Computed values

LuAlO3 (C2/m), at 2 GPa by PBE (remark: doubtful) → effective mass of electrons 0.40 m_0
monoclinic Au$_3$RbS$_2$ (No. 12), -2.25% uniaxial strain along [010] by r2SCAN (remark: doubtful) → effective mass of electrons 0.41 m_0
tetragonal Ga$_3$B$_2$N$_5$ (No. 119) by PBEsol (remark: doubtful) → effective mass of electrons 0.37 m_0
monoclinic Sn$_2$CdZn$_3$O$_8$ (No. 6), -3.6% uniaxial strain along [001] by AM05 → effective mass of electrons 0.16 m_0
trigonal CuAgBr$_2$ (No. 156) by r2SCAN → effective mass of electrons 0.19 m_0
hexagonal Na$_3$Sb by r2SCAN → effective mass of electrons 0.12 m_0
trigonal SnO$_2$ (No. 154) by LDA+U → effective mass of electrons 0.36 m_0; vs lab value: SnO2 (P42/mnm): electron mass 0.3 m_e (density-of-states)
monoclinic GeSi$_5$N$_8$ (No. 6) by revPBE → effective mass of electrons 0.52 m_0
wurtzite MgTe, +1.5% biaxial strain in the (0001) plane by optB88-vdW → effective mass of electrons 0.17 m_0
tetragonal AlTlH$_4$ (No. 140), +4.5% biaxial strain in the (001) plane, other dimensions held by PW91 (remark: doubtful: the gap is so narrow that the bands may be inverted) → effective mass of electrons 0.31 m_0
orthorhombic BiBaO$_2$Cl (No. 63), -1% biaxial strain in the (001) plane by LDA (remark: doubtful) → effective mass of electrons 0.84 m_0
β-Si3N4 (P63/m), +2.4% uniaxial strain along [1-100] by GFN1-xTB (tight binding) → effective mass of electrons 1.26 m_0; vs lab value: Si3N4 (amorphous): electron mass 0.5 m_e (film, approximate value)